Calculated properties

HgY7La2N9 (P4/mmm) | DFT (r2SCAN) (remark: with spin-orbit coupling) | E_hull (compound itself excluded from the hull) 41 meV/atom
WGdN3 (Pna21) | DFT (r2SCAN) | bulk modulus K 198 GPa
Zn4Rh4Ba3 (I-43m) | DFT (r2SCAN) | mean energy for a set of vacant lattice sites 1.60 eV
IrBi2O6 (P42/mnm) | DFT (r2SCAN) | ECS flatness 1 | dominant facet family's share of the equilibrium crystal shape (ECS) area 51 % | area-weighted mean surface energy from the Wulff construction 0.51 J/m^2